Compound; Space group; Case; Theory; Remark; Surface energy γ [J m⁻²]
NiCoSi4; Pmmn, orthorhombic; (100) slab, t_film = 5.6 Å; SevenNet-l3i5 (machine-learned potential); -; 1.45
Al2BP2As; P3m1, trigonal; (11-20) slab, t_film = 9.2 Å; hybrid DFT (HSE06); doubtful: it includes the strain energy of another functional's geometry; 0.84
FeCaGe2O6; C2/c, monoclinic; (001) slab, t_film = 10.4 Å; BLYP; doubtful: it includes the strain energy of another functional's geometry; 0.66
GaInF6; R-3, rhombohedral; (11-20) slab, t_film = 7.8 Å; DFT (r2SCAN); -; 0.85
Fe4TaHf5; P4/mmm, tetragonal; (110) slab, t_film = 8.8 Å; BEEF-vdW; doubtful: it includes the strain energy of another functional's geometry; 2.26
LuLaO3; P63/mmc, hexagonal; (11-20) slab, t_film = 5.7 Å; hybrid DFT (HSE06); -; 1.16
YZrB4; P6/mmm; (11-20) surface, 6.4 Å film; DFT (PBEsol); -; 3.13
TiVLiSe4; Cm, monoclinic; (010) slab, t_film = 3.5 Å; hybrid DFT (HSE06); doubtful: it includes the strain energy of another functional's geometry; 0.25
SnCdGe2O6; C2/c, monoclinic; (001) slab, t_film = 5.3 Å; DFT (PBEsol); -; 0.40
SrRbCl2Br; P4/mbm, tetragonal; (101) slab, t_film = 9.4 Å; DFT (PBEsol); -; 0.25
GaZnTa4C2; P-6m2, hexagonal; (11-20) slab, t_film = 6.2 Å; hybrid DFT (HSE06); doubtful: it includes the strain energy of another functional's geometry; 2.83
Ir2SrGe2; I4/mmm, tetragonal; (100) slab, t_film = 8.4 Å; hybrid DFT (HSE06); doubtful: it includes the strain energy of another functional's geometry; 1.44